Calculated properties

According to rev-vdW-DF2//r2SCAN+rVV10, the reaction SiH3CH3(g) → SiH2CH3* + H* (dissociative adsorption) at the two atoms of one dimer (bare Si and bare Si) on chlorine-passivated (2×1) reconstruction of the silicon (001) surface, outside the reaction site (A = 2.36 nm² per surface cell) (remark: r2SCAN+rVV10 missed its lab check on barriers) has a ΔE‡ (from the adsorbed state) of 0.34 eV, a transition state energy with respect to the isolated reactants of -0.39 eV and an activation energy of the reverse reaction of 1.90 eV.

At the r2SCAN with HSE06 band edges level, interstitial F in GeSi3 in P-4m2 (an ordered alloy, in the growth that favours it most, with chemical potentials relative to the elements of -4.24 eV for F) (remark: a lower state may be missing; not checked against measurements) shows a defect formation energy at the valence band maximum (q = +1) of 1.86 eV, a defect formation energy at the valence band maximum (q = -1) of 3.02 eV and a defect formation enthalpy with the Fermi energy at midgap of 2.33 eV.

At the DFT (r2SCAN) level, an O atom (bonded to 1 In, 1 Ga and 2 Zn; 3.63 Å from the defect) at an O vacancy (charge 0; the missing O was bonded to 1 In, 1 Ga and 1 Zn; nearest metals Ga at 1.7 Å, Zn at 1.8 Å, In at 2.4 Å, Zn at 3.2 Å and In at 3.4 Å) in amorphous InGaZnO4 (remark: not checked against measurements; a learned potential made the glass; with the core hole its sign may differ) shows an initial-state chemical shift of the O 1s binding energy from its mean in the defect-free film of 0.19 eV and an O 1s binding energy shift without final-state effects, relative to the same atom in the absence of the defect of 0.10 eV.

According to r2SCAN+rVV10, La-doped wurtzite Al₀.₆₇Sc₀.₃₃N with La on 16.7% of cation sites (0 GPa, Al₂₄Sc₁₆La₈N₄₈ quasirandom supercell, single configuration) (remark: not checked against measurements) has a unit-cell parameter a of 3.417 Å and a cell length c of 5.159 Å.